DFT results

Calculations on the recoil ejection of Br from the surface of surface obtained by adding 2.2 Br atoms per nm² to bare Al(110) (momentum imparted along the outward normal to the topmost atom, Br, held to the surface by 1 Br-Al bond, 0.90 nm² surface cell at 0 K) with r²SCAN molecular dynamics (remark: not checked against measurements) yield an outward kinetic energy left to the BrAl once it has escaped (estimated after a recoil of 3.346 eV) of 0.02 eV, an outward kinetic energy left to the BrAl once it has escaped (estimated after a recoil of 4.311 eV) of 0.61 eV and an outward kinetic energy left to the BrAl once it has escaped (estimated after a recoil of 4.959 eV) of 0.97 eV.